DFT results

When MnP-type NiSi (biaxial ε_∥ = +2%, (100) plane) is calculated with PET-OMAD-S (machine-learned potential), the energy relative to the unstrained cell is 6.002 meV/atom and the mean in-plane stress, positive in tension is 4.046 GPa.
When ordered MgSnSe1.5Te0.5 in Cm, No. 8 (biaxial ε_∥ = -3%, (100) plane) is calculated with HSE06 hybrid DFT, the calculated smallest direct gap is 1.089 eV.
We ran HSE06 hybrid DFT on 1T-PdSe2 (at p = 5 GPa) (remark: doubtful) and found that its mean Fermi velocity is 5.935 10⁵ m/s.
We ran r2SCAN+D4 on ordered In0.25Ga0.5Al0.25As in Amm2, No. 38 (uniaxial strain ε = -2% along [100]) and found that its calculated smallest direct gap is 0.824 eV.
When Mg2TiO4 (magnesium titanium oxide) in C2/m, No. 12 (at the lattice parameters of Mg2HfO4) is calculated with HSE06 hybrid DFT, the calculated band gap is 4.21 eV.
When zinc blende ZnO ([001]–[110] shear strain: +1.12%) is calculated with AK13, the calculated band gap is 1.81 eV. In experiments on unstrained ZnO (zinc blende, F-43m), the band gap is 3.27 eV.
When Cl1 F2 Na1 in P63/mmc, No. 194 is calculated with HSE06 hybrid DFT, the calculated band gap is 4.22 eV.
We ran DFT-LDA on Al2 Ge2 O7 in C2/m, No. 12 (remark: doubtful: it includes the strain energy of another functional's geometry) and found that its formation energy is -2.53 eV/atom.